Simulation summary

Crystal & Space group & Theory & Shear modulus μ [GPa] & Young's modulus (Y) [GPa] \\
\hline
Ti$_5$V$_7$Ge$_8$C$_8$ & P-3m1, trigonal & r²SCAN & 110 & 275 \\
Ta$_2$CP & P6$_3$/mmc, hexagonal & r²SCAN & 154 & 383 \\
LiMgAl4V6O16 & C2221 & r²SCAN & 94 & 242 \\
Ba4Zr4Al14Te & P-3m1 & r²SCAN & 21 & 51 \\
Cs$_2$Mo$_3$Te$_4$ & Pm-3m, cubic & r²SCAN & 9 & 23 \\
LiSbN$_2$ & I4$_1$/amd, tetragonal & r2SCAN+rVV10 & 100 & 243 \\
RaMg2Sb2 & P-3m1 & r²SCAN & 26 & 64 \\
Rh3SnBi & P-6m2 & r2SCAN+rVV10 & 32.9 & 92.5 \\
LiAgBeSiS4 & I-4 & r²SCAN & 28 & 73 \\
fergusonite YNbO$_4$ & C2/c, monoclinic & LDA & 75 & 196 \\
Ag$_3$TaTe$_2$Se$_2$ & F-43m, cubic & r2SCAN+rVV10 & 10 & 27 \\
Ag$_2$Cd$_3$Al & P6$_3$/mmc, hexagonal & r2SCAN+rVV10 & 29 & 77 \\
Ca2AlTaO6 & P21/c & r²SCAN & 113 & 283 \\
Th$_4$Ge$_3$ & I-43d, cubic & r²SCAN & 38.8 & 101 \\
Zr2Ta2C3 & C2/m & r²SCAN & 150 & 367 \\
Li13InNb14O28 & P3 & r²SCAN & 95 & 237 \\
TaNbN$_3$ & Pmmn, orthorhombic & r²SCAN & 184 & 469 \\
GeF$_2$ & P2$_1$2$_1$2$_1$, orthorhombic & r2SCAN+rVV10 & 12 & 29 \\
TaFe$_2$Be$_3$ & P6/mmm, hexagonal & GGA-PBEsol & 109 & 278 \\
Rb$_2$Zn$_3$Sn$_2$S$_8$ & C222, orthorhombic & r²SCAN & 24 & 60 \\
Li2Hf3Te7 & R3 & r2SCAN+rVV10 & 19 & 47 \\
CaBiGe(OH)Se$_3$ & C2/m, monoclinic & r2SCAN+rVV10 & 22 & 56 \\
CaCu$_3$Co$_4$O$_{12}$ & Im-3, cubic & r²SCAN & 112 & 289 \\
Ca4SiS2 & Cmcm & r²SCAN & 28 & 69 \\